BiCaO₆SbSr (space group #16) / r2SCAN shifted to the HSE06 gap with spin–orbit coupling / index of refraction along a at a wavelength of 589 nm 2.22 / index of refraction for b-polarized light (589 nm) 2.21 / refractive index nc at 589 nm 2.21